Calculated properties

Compound; Symmetry; Case; Method; Result
TiIr4Ga3; Im-3m; (321) surface; r2SCAN; surface energy 1.54 J/m2
K16Mo7O29; Pm, monoclinic; -; r2SCAN; magnetic moment 0.00 μB/atom
Ti4Sb2O; I4/mmm, tetragonal; -; r2SCAN; volume 17.3 Å³/atom
MgSiN; P-3m1, trigonal; -; r2SCAN; "density 2.72 g/cm³; energy above competing phases 233 meV/atom; cohesive energy 4.45 eV/atom; states at Fermi level 0.09 per eV per atom"
BaCuScSe3; Cmcm, orthorhombic; -; HSE06; "computed least direct gap 1.75 eV; computed band gap with spin-orbit coupling 1.37 eV"
CsNiRhGe2; I-4m2, tetragonal; -; r2SCAN; volume 23.8 Å³/atom
Ca3GaO; Pm-3m; -; r2SCAN; "largest atomic moment 0.22 μB; magnetisation 0.00 T; size of the spin polarisation at Fermi level 0.00 %; lead of parallel spins over the best other order -12 meV per magnetic atom"
LiGeS2; Pbam; -; HSE06; formation energy -0.72 eV/atom